GGA-PBEsol gives ordered LiFeSTe₀.₇₅Se₀.₂₅ [P3m1, #156] (remark: doubtful: it includes the strain energy of another functional's geometry) a ΔE_mix vs. P3m1 LiFeSSe and P3m1 LiFeSTe of -2.509 meV/atom.